At the DFT (PBEsol) level, hexagonal Ni3In(10-10) (9.1 Å slab) shows a net magnetic moment μ of 0.2 μB per atom.

At the DFT (r2SCAN) level, the (110) surface of Ba2YOsO6 in Fm-3m (11.8 Å film) (remark: not the ground state) shows a net magnetic moment μ of 0.3 μB per atom.

At the DFT-LDA level, a sheet of HfVSnS6 in Cm (2 layers) shows a net magnetic moment μ of 0.1 μB per atom.

According to DFT (r2SCAN), orthorhombic CrIr(100) in Cmmm (11.4 Å slab) (remark: doubtful) has a net magnetic moment μ of 0.2 μB per atom.